Calculated properties

(La, Na) co-doped Ruddlesden-Popper Sr4Ti3O10 (1 La and 1 Na on Sr sites per 2 formula units), most stable arrangement identified, P1 cell fully relaxed at 0 GPa; PBEsol (remark: not checked against measurements; the Ruddlesden-Popper cell can't hold tilts that may lower it); ω_min of the optical phonons at Γ (34-atom cell, nonanalytic term excluded): 58 1/cm; Gamma-point frequency of the top optical branch (34-atom cell, nonanalytic term omitted): 818 1/cm